| crystal | system | method | remark | increase in s-electron count within the atomic sphere relative to the same atom without the defect |
|---|---|---|---|---|
| amorphous indium zinc oxide with an atomic In:Zn ratio of 5:1 | In atom (with a share of the trapped electrons; neighbours O at 2.11, 2.18 and 2.20 Å; nearest metal Zn at 2.90 Å; 1.57 Å from the defect) at an O vacancy (charge 0; the missing O was bonded to 2 In and 2 Zn; nearest metals In at 1.6 Å, Zn at 1.9 Å, In at 2.2 Å, Zn at 2.7 Å and In at 3.8 Å) | r²SCAN | a learned potential made the glass; it may ionize in a larger cell | 0.16 |
| amorphous indium gallium oxide with an atomic In:Ga ratio of 1:5 | Ga atom (with a share of the trapped electrons; neighbours O at 1.92, 1.95 and 1.96 Å; H at 2.03 Å; nearest metal Ga at 2.38 Å; 1.36 Å from the defect) at an O vacancy holding one H (charge -1; as H on metal; the missing O was bonded to 3 Ga; nearest metals Ga at 1.4 Å, Ga at 1.9 Å, Ga at 2.0 Å, Ga at 3.2 Å and Ga at 3.5 Å) | r²SCAN | a learned potential made the glass; metals trap two of the electrons, and in HSE06 such forms are almost never as stable as charge +1 | 0.12 |
| amorphous In-Ga-Zn oxide (In:Ga:Zn = 5:1:6) | In atom (with a share of the trapped electrons; neighbours O at 2.14, 2.21 and 2.25 Å; nearest metal Zn at 2.72 Å; 1.44 Å from the defect) at an O vacancy with one H 2.1 Å away (charge -1; as H on metal; the missing O was bonded to 2 In and 2 Zn; the metals nearest to the vacant site are In at 1.4 Å, Zn at 2.2 Å, Zn at 2.6 Å, Zn at 2.7 Å and In at 2.7 Å) | r²SCAN | a learned potential made the glass; the structure isn't a minimum in HSE06; it may ionize in a larger cell; metals trap two of the electrons, and in HSE06 such forms are almost never as stable as charge +1 | 0.23 |
| amorphous In2O3 | In atom (with a share of the trapped electrons; neighbours O at 2.13, 2.13, 2.21 and 2.27 Å; nearest metal In at 2.92 Å; 5.44 Å from the defect) at interstitial H (charge -1; as a hydroxyl; nearest metals In at 2.6 Å, In at 2.7 Å, In at 2.7 Å, In at 2.7 Å and In at 2.9 Å) | r²SCAN | a learned potential made the glass; it may ionize in a larger cell; metals trap two of the electrons, and in HSE06 such forms are almost never as stable as charge +1 | 0.09 |
| amorphous In-Ga-Zn oxide (In:Ga:Zn = 5:1:3) | In atom (with a share of the trapped electrons; neighbours O at 2.19, 2.20 and 2.21 Å; nearest metal Zn at 2.75 Å; 4.07 Å from the defect) at interstitial H (charge -1; as a hydroxyl; nearest metals Zn at 2.6 Å, In at 2.6 Å, Ga at 2.6 Å, Zn at 2.6 Å and Ga at 2.7 Å) | r²SCAN | a learned potential made the glass; it may ionize in a larger cell; metals trap two of the electrons, and in HSE06 such forms are almost never as stable as charge +1; includes a lasting rearrangement of the glass | 0.24 |
| amorphous gallium zinc oxide with an atomic Ga:Zn ratio of 1:2 | Zn atom (with a share of the trapped electrons; neighbours O at 1.95, 1.97 and 2.07 Å; nearest metal Zn at 2.48 Å; 1.73 Å from the defect) at an O vacancy (charge 0; the missing O was bonded to 4 Zn; nearest metals Zn at 1.4 Å, Zn at 1.4 Å, Zn at 1.7 Å, Zn at 3.1 Å and Zn at 3.4 Å) | r²SCAN | a learned potential made the glass | 0.06 |
| amorphous indium gallium oxide with an atomic In:Ga ratio of 2:1 | In atom (with a share of the trapped electrons; neighbours O at 2.12, 2.16, 2.24 and 2.29 Å; nearest metal In at 3.07 Å; 1.69 Å from the defect) at an O vacancy (charge 0; the missing O was bonded to 4 In; nearest metals In at 1.7 Å, In at 1.9 Å, In at 2.3 Å, In at 2.4 Å and Ga at 3.5 Å) | r²SCAN | a learned potential made the glass; it may ionize in a larger cell | 0.09 |
| amorphous In-Ga-Zn oxide (In:Ga:Zn = 3:2:1) | Ga atom (with a share of the trapped electrons; neighbours O at 1.89, 1.91 and 1.91 Å; nearest metal In at 2.68 Å; 1.81 Å from the defect) at an O vacancy holding one H (charge -1; as H on metal; the missing O was bonded to 1 In, 2 Ga and 1 Zn; nearest metals Ga at 1.8 Å, In at 1.9 Å, Ga at 2.3 Å, Zn at 2.3 Å and Ga at 3.5 Å) | r²SCAN | a learned potential made the glass; metals trap two of the electrons, and in HSE06 such forms are almost never as stable as charge +1 | 0.08 |
| amorphous gallium zinc oxide with an atomic Ga:Zn ratio of 1:5 | Ga atom (with a share of the trapped electrons; neighbours O at 1.91, 1.94 and 1.95 Å; nearest metal Zn at 2.42 Å; 1.6 Å from the defect) at an O vacancy with one H 2.8 Å away (charge -1; as H on metal; the missing O was bonded to 1 Ga and 2 Zn; the metals nearest to the vacant site are Zn at 1.5 Å, Ga at 1.6 Å, Zn at 1.9 Å, Zn at 3.2 Å and Zn at 3.5 Å) | r²SCAN | a learned potential made the glass; metals trap two of the electrons, and in HSE06 such forms are almost never as stable as charge +1 | 0.12 |